ordered Hg0.2Zn0.8S0.2Se0.8 in R3m, No. 160 by HSE06 => computed Eg^dir 1.220 eV
C12H8AuN5O3 in C2, No. 5 by r2SCAN+D3(BJ) => computed Eg^dir 1.579 eV
Si5S6 in C2/m, No. 12, -0.8% uniaxial strain along [100] by PBEsol => volume per atom 17 Å³/atom
RuCuAl2 in Imm2 by RPA@r2SCAN (remark: doubtful: it includes the strain energy of another functional's geometry) => heat of formation -0.3 eV per atom
Pb2Zr3O8 in C2/m, No. 12 by HSE06 => computed Eg^dir 4.553 eV
TiRuAl3 in P3m1, No. 156 by r2SCAN => density of electronic states g(E) within roughly 0.2 eV on either side of the Fermi level 0.417 states/eV per atom
CoPd in Pmma, No. 51, +1.5% biaxial strain in the (001) plane by rMS-RPBEl => net magnetization 1.2 Bohr magnetons per atom [experiment: unstrained CoPd (Fm-3m): saturation moment per atom = 1.16 μB (extrapolated to 0 K and infinite field, magnetic induction)]
La2AsN in P4/mmm, No. 123, +2.4% uniaxial strain along [110] by r2SCAN => strain-induced change in total energy 6.652 meV per atom, σ_uniaxial (tensile > 0) 3.506 GPa
H4MnNBr3 in P63, No. 173, on the lattice of H4FeNBr3 by HSE06 => maximum site-projected spin moment 4.540 μB
Cu2HgSnSSe3 in Cm, No. 8 by SCAN (remark: doubtful: it includes the strain energy of another functional's geometry) => heat of formation -0.3 eV per atom
TiCoGe in P-62m, No. 189 by r2SCAN => net magnetization 0.2 Bohr magnetons per atom
Lu2Mn2O3Se2 in I4/mmm by PBEsol (remark: not the ground state) => volume per atom 15 Å³/atom